HSE06 ΔSCF on r2SCAN+rVV10 geometries predicts that an Al atom (in C2H6AlO3; bonded to 2 C and O, and to 2 O of the surface) of the adsorbed product of the step O-AlMe2* + O3 → O-AlMe(CH2-OOOH)* (earlier: AlMe3 monomer binds at O-H and loses Me as CH4) on hydroxylated α-Al₂O₃(0001) slab carrying 15.3 bridging OH groups per square nanometer of surface (coverage 0.73 per nm²) (remark: not checked against measurements; the product may have lower forms) has an Al 2p3/2 binding energy shift relative to Al bonded to 3 C in gas-phase trimethylaluminum of -2.08 eV.
transition-state theory on optB88-vdW//r2SCAN+rVV10 gives the reaction MoCl5 → MoCl4* + Cl* at a full inhibitor layer of benzaldehyde (bound by benzaldehyde → C7H5O* + ½ H2; 2.0 per nm²), less one molecule per cell, on clean (110) surface of tungsten (1.48 nm² cell, gas at 10 Pa) (remark: not checked against measurements; with estimated vibrations) an Arrhenius activation energy at 400 °C, relative to the adsorbed state of 0.41 eV, a log10(k/s⁻¹) from the adsorbed state at 400 °C of 10.1, a log10 of the backward rate constant (s⁻¹) at 400 °C of 9.4 and a lg(r_f / s⁻¹) per site, reverse reaction excluded, T = 400 °C of 4.1.